Computed values

crystal  case  theory  remark  result
(2×1)-reconstructed Si(100) carrying one H on every dimer atom  etch step H2O2(g) → H2O (near the surface, with no covalent bond to it) + O (on the site's own Si and its neighbour Si), with the surface's Si-Si (the named bond) parted (the first reaction of H2O2 near the Si-Si dimer bond of (*O)(*Si)(*SiH)SiH; O inserted in one of its back bonds), simulation cell with a 1.18 nm² cross-section parallel to the surface  r2SCAN+rVV10  not checked against measurements  adsorption energy before reaction (negative if bound) -0.37 eV; reaction energy (from the separated reactants to the product) -5.82 eV
hydroxylated α-cristobalite SiO₂(101) with 4.9 single silanols per nm²  reaction O-HfCl3* + H2O2 → O-HfCl2(OOH)* + HCl (co-reactant's ligand exchange; following O-H* + HfCl4 → O-HfCl3* + HCl; the grafted Hf is bonded to one O and one OH of the surface), cell cross-section 1.63 nm² parallel to the surface  RPBE//r2SCAN+rVV10  not checked against measurements  adsorption energy before reaction (negative if bound) -0.25 eV; reaction energy (from the separated reactants to the separated products) 0.14 eV; reaction energy (from the separated reactants to the separated products, at the best site found) 0.12 eV; reaction energy (from the separated reactants to the adsorbed products, before desorption) 0.32 eV; desorption energy of the gaseous product -0.18 eV